formula, system, functional, remark, result
otherwise H-passivated Si(001)-2×1 surface with non-rebonded SB steps, "reaction SiH3CH3(g) → SiH3* + CH3* (dissociative adsorption) at two neighbouring atoms of a step's edge (bare Si and bare Si), 4.73 nm² supercell", transition-state theory on rev-vdW-DF2//r²SCAN+rVV10, r2SCAN+rVV10 missed its lab check on barriers; a spin crossing wasn't calculated; its electronic state is in doubt, "log10 k (s⁻¹) for barrier crossing from the adsorbed state, 400 °C 4.0; log10 k (s⁻¹) for barrier crossing from the adsorbed state, 600 °C 5.6"
"OH-terminated a-SiO2, 4.1 OH/nm²", "etch step (*O)SiF3 + HF(g) + HF(g) → *OH + HF(g) + SiF4(g) (HF breaking the last Si-O back bond, with a second HF as the proton's relay; once the site has reacted with 2 HF), Si site, starting bonds (Å): F 1.56, F 1.57, F 1.57, O 1.60, cell 1.45 nm²", transition-state theory on HSE06-D3(BJ)//r²SCAN+rVV10, "r2SCAN+rVV10 missed its lab check on barriers; a higher saddle may lie on the way; one patch of a glass that a learned potential made; one site of one small amorphous model; the products lie above the transition state; the surface is metastable, as it has a lower form", "log10 k (k in s⁻¹) at 25 °C, starting from the adsorbed state -4.2; log10 k (k in s⁻¹) at 250 °C, starting from the adsorbed state 2.3; log10 k (k in s⁻¹) at 600 °C, starting from the adsorbed state 5.7"
Si(110) with H termination away from the reaction site, "reaction SiH2Cl2(g) → SiHCl2* + H* (dissociative adsorption; SiHCl2 goes to the Ge atom and H to the Si atom) at two bonded surface atoms (bare Si and bare Ge), 1.25 nm² supercell", transition-state theory on r²SCAN+rVV10, this method missed its lab check on barriers, "log10 k (s⁻¹) for barrier crossing from the adsorbed state, 800 °C 10.1; log10 k (s⁻¹) for barrier crossing from the adsorbed state, 1000 °C 10.3"